DFT results

a-HfO2 with an OH site density of 6.7 sites/nm², tetraisopropoxohafnium adsorbed on a full inhibitor layer of aniline (bound by aniline + OH* → C6H6N* + H2O; 4.2 per nm²), 1.19 nm² cell; transition-state theory on r²SCAN+rVV10 (remark: not checked against measurements; crowded by its periodic images; one patch of a glass that a learned potential made; with estimated vibrations); Arrhenius activation energy E_a,des for desorption of the intact molecule, T = 250 °C 0.94 eV; log10(A_des / s⁻¹) for molecular desorption at 250 °C 19.9; common logarithm of k_des in s⁻¹ for the molecularly adsorbed species leaving intact at 150 °C 8.6; common logarithm of k_des in s⁻¹ for the molecularly adsorbed species leaving intact at 250 °C 10.8; common logarithm of k_des in s⁻¹ for the molecularly adsorbed species leaving intact at 350 °C 12.3